{"formula": "MnFeSn", "sg": "No. 62", "case": "-3.6% biaxial strain in the (001) plane, other dimensions held", "xc": "PBEsol", "electronic DOS in a window of about ±0.4 eV centered on the Fermi energy [states/eV per atom]": 0.805, "electron spin polarization in an energy window around EF [%]": -30.75, "largest local spin magnetic moment μ_spin [μB]": 2.542, "mean biaxial stress (tension positive) [GPa]": -14.04}